Simulation summary

| Compound | Space group | Theory | Cohesive energy E$_{c}$ including the spin-orbit interaction [eV atom⁻¹] |
|---|---|---|---|
| C$_{30}$H$_{22}$Cl$_{2}$N$_{2}$O$_{4}$Pt | P$\bar{1}$ | r2SCAN+rVV10 | 5.25 |
| monoclinic RbNaOsCl6 (rubidium sodium osmium chloride) | C2, monoclinic | r2SCAN+rVV10 | 3.35 |
| Rb3KOs2O8 | P-3m1 | r²SCAN | 4.46 |
| YTaON2 | Pnma | r²SCAN | 7.00 |
| K$_{3}$TaO$_{8}$ | I$\bar{4}$2m | r²SCAN | 4.30 |
| PtRuO4 | P21/c | r²SCAN | 4.71 |
| IrCaF$_{5}$ | C2/c | r²SCAN | 4.52 |
| Al$_{2}$Fe$_{3}$W$_{2}$ | R3m | r²SCAN | 5.13 |